DFT results

HISS gives interstitial O in amorphous In-Ga-Zn oxide (In:Ga:Zn = 1:3:2) (at a site where it rests at charge 0 as a peroxide ion, with O bonded to Ga at 1.87 Å, Zn at 2.07 Å, and O bonded to In at 2.19 Å, In at 2.25 Å) (remark: a learned potential made the glass; not checked against measurements, and a related check on crystals missed; a single hole may be bound too weakly; one site in one model) an effective correlation energy U of -1.50 eV.
HISS gives the +2 charge state of the peroxide created when holes self-trap in amorphous 3:1:1 In-Ga-Zn oxide (on atoms at most a few Å from an O site at the VB maximum, starting bond distances to Ga/Zn/In = 1.83/2.03/2.10 Å) (remark: a learned potential made the glass; not checked against measurements, and a related check on crystals missed; a single hole may be bound too weakly; one site in one model) an effective correlation energy U of -0.34 eV.
HSE gives interstitial oxygen in amorphous indium gallium oxide (In:Ga = 1:1) (site with a peroxide configuration at q = 0, O–Ga = 1.90 Å and O–In = 2.18, 2.53 Å on one O, O–In = 2.13, 2.43 Å on the other) (remark: a learned potential made the glass; not checked against measurements, and a related check on crystals missed; a single hole may be bound too weakly; one site in one model) an effective correlation energy U of -0.44 eV.
DD-PBE0 predicts that (O2)_i in amorphous In–Ga–Zn–O (In:Ga:Zn = 5:1:3) (adjacent to a void, where the charge 0 state is a triplet O2 molecule with one O bound to In (2.59 Å) and one bound to no metal) (remark: a learned potential made the glass; not checked against measurements, and a related check on crystals missed; one site in one model) has an effective correlation energy U of 0.59 eV.
r²SCAN predicts that O vacancy near the amorphous Al2O3/amorphous In3GaZn2O8 interface (a-Al2O3 side, 3.2 Å from interface 2, site with 3 Al nearest neighbors) (remark: one site in one model; a nearby site is lower; a lower state of another sort isn't counted; not converged with the cell's size; a lower structure may be missing; the same calculation in HSE06 missed its lab check) has an effective U for charge state +1 of -1.12 eV.
HISS predicts that N on O's site in amorphous In-Ga-Zn oxide (In:Ga:Zn = 1:1:2) (at an O site originally bonded to Zn at 1.94 Å, Zn at 2.00 Å, In at 2.12 Å, Ga at 2.14 Å) (remark: a learned potential made the glass; not checked against measurements, and a related check on crystals missed; a single hole may be bound too weakly; one site in one model) has an effective correlation energy U of 0.11 eV.
DD-PBE0 gives (O2)_i in amorphous In–Ga–Zn–O (In:Ga:Zn = 2:1:3) (at a site beside a void where it rests at charge 0 as a triplet O2 molecule, with O bonded to Zn at 2.39 Å, and O bonded to Zn at 2.20 Å, Zn at 2.35 Å) (remark: a learned potential made the glass; not checked against measurements, and a related check on crystals missed; one site in one model) an effective correlation energy U of -0.06 eV.
HSE gives oxygen vacancy near the Al2O3/GaN(0001) interface (a-Al2O3/GaN(000-1) N-face, interface 2, 3.2 Å into the a-Al2O3, site bonded to 3 Al) (remark: one site in one model; includes a wider rearrangement of the stack; not converged with the cell's size; a lower structure may be missing; this method missed its lab check) an effective U for charge state +1 of 0.35 eV.